tetragonal Ba2FeAuN (P4/mmm)
functional: HSE06
magnetization M: 0.52 μB per atom

orthorhombic PtSi2 (Cmce)
functional: PET-OMat-S (machine-learned potential)
volume per atom: 15.8 Å3/atom

TiHf2V (F-43m)
functional: r²SCAN
remark: doubtful
density ρ: 9.709 g/cm³
mean nearest-neighbor separation: 2.936 Å
lattice parameter along the a axis: 6.781 Å
average nearest-neighbor distance at the 8-coordinate Hf site: 2.936 Å

tetragonal CuNi2Si (P4/mmm)
functional: r²SCAN
e-ph resistivity at 300 K (I ∥ ab): 13.25 μΩ cm
ρc (phonon-limited, 300 K): 7.261 μΩ cm
electron-phonon coupling constant λ: 0.287
mean free path le of conduction electrons at 300 K: 8.791 nm

cubic Cs2Te (cesium telluride) (Fm-3m)
functional: r2SCAN+D3(BJ)
calculated bandgap energy: 2.22 eV
measured: Cs2Te (Pnma): band gap = 3.3 eV

cubic Ba2RuAlO6 (Fm-3m)
functional: PBEsol
remark: not the ground state
magnetization M: 0.28 μB per atom

triclinic Lu4Se5S (P-1)
functional: HSE06
calculated Eg (direct): 2.201 eV
mh* (harmonic average over directions): 0.350 m_e

tetragonal AgGaGe5 (P4/mmm)
functional: N12
N(E) within ~0.2 eV of EF: 0.344 states/eV per atom